| formula | symmetry | case | theory | remark | surface energy [J/m²] |
|---|---|---|---|---|---|
| CaAg2GeS4 (100) surface | #23 | 6.8 Å film | MACE-MPA-0+D3(BJ) (machine-learned potential) | - | 0.39 |
| KCuO2 (potassium cuprate(III)) | #63 | (100) surface plane, 6.7 Å film | PBEsol | - | 0.27 |
| Y6Au5Sn (010) surface | #65 | 7.6 Å film | HSE06 | doubtful: it includes the strain energy of another functional's geometry | 1.05 |
| Cs2BaI4 (010) surface | #12 | 5.1 Å film | r2SCAN | - | 0.14 |
| LaRuNAs (100) surface | #129 | 8.1 Å film | PBEsol | - | 1.37 |
| CaMgTaN3 (100) surface | #11 | 11.5 Å film | BEEF-vdW | doubtful: it includes the strain energy of another functional's geometry | 2.04 |
| YTlSSe | P63mc | (11-20) surface, 8.0 Å film | TM | doubtful: it includes the strain energy of another functional's geometry | 0.70 |
| AgSn | I4/m | (100) surface, 15.9 Å film | GAM | doubtful: it includes the strain energy of another functional's geometry | 0.35 |
| FeCo3Pd2 (11-20) surface | #164 | 7.8 Å film | PBEsol | - | 2.19 |
| La2GaTe | Cmcm | (001) surface, 17.4 Å film | mBEEF | doubtful: it includes the strain energy of another functional's geometry | 0.76 |
| Cd2HgTe3 | Cc | (010) surface, 20.7 Å film | r2SCAN+D3(BJ) | - | 0.32 |
| K2PdNiH6 (11-20) surface | #164 | 5.6 Å film | HSE06 | doubtful: it includes the strain energy of another functional's geometry | 0.29 |
| RhPd5 (110) surface | #123 | 5.8 Å film | PET-MAD-S 1.6 (machine-learned potential) | - | 1.90 |
| Hf2Cu2Ga (100) surface | #127 | 13.0 Å film | HSE06 | doubtful: it includes the strain energy of another functional's geometry | 1.92 |
| ScV2B6 (10-10) surface | #191 | 18.1 Å film | r2SCAN | - | 4.04 |
| double perovskite Sr2CeIrO6 (010) surface | - | 8.8 Å film | PBEsol | - | 1.22 |
| Ta6W5Al (001) surface | #71 | 20.5 Å film | PET-OMat-S (machine-learned potential) | - | 2.93 |
| MgSnF6 (magnesium hexafluorostannate) | #148 | (11-20) surface plane, 5.3 Å film | HSE12 | doubtful: it includes the strain energy of another functional's geometry | 0.56 |
| Ag2SbF8 (010) surface | #12 | 7.7 Å film | SevenNet-l3i5 (machine-learned potential) | - | 0.10 |
| NaCuF3 (sodium copper trifluoride) | #62 | (001) surface plane, 10.7 Å film | HSE06 | doubtful: the cells may differ in a second way, such as a distortion that only some of them made, so their differences needn't come from the stated change | 0.33 |
| MgTiO3 (magnesium titanate) | #2 | (001) surface plane, 10.1 Å film | sX-LDA | doubtful: it includes the strain energy of another functional's geometry | 0.77 |
| Sr2Sb2Te | I4/mmm | (100) surface, 4.3 Å film | r2SCAN+SOC | doubtful: it includes the strain energy of another functional's geometry | 0.32 |
| In2Ga3AsSb4 (100) surface | #44 | 8.7 Å film | PBEsol | - | 0.48 |
| ordered Ta0.8Nb0.2W (110) surface | #123 | 9.1 Å film | r2SCAN | - | 3.03 |
| BaAu3Ge (100) surface | #107 | 11.9 Å film | r2SCAN | - | 0.70 |
| NiCuAl | Cmcm | (010) surface, 17.6 Å film | PBEsol | - | 2.15 |
| MgTaRh2 (110) surface | #123 | 10.7 Å film | HSE06 | doubtful: it includes the strain energy of another functional's geometry | 1.89 |
| Cd2SPo (110) surface | #122 | 4.4 Å film | MS0 | doubtful: it includes the strain energy of another functional's geometry | 0.21 |
| CdCN2 (cadmium cyanamide) | #166 | (11-20) surface plane, 12.3 Å film | PET-OMAD-S (machine-learned potential) | - | 0.46 |
| ordered Ba0.5Ca0.5As (11-20) surface | #187 | 7.1 Å film | PBEsol | - | 0.78 |
| BaRhCu2 (11-20) surface | #166 | 4.3 Å film | PBEsol | - | 1.19 |
| PdSnSe2 (11-20) surface | #166 | 7.9 Å film | rVV10 | doubtful: it includes the strain energy of another functional's geometry | 0.64 |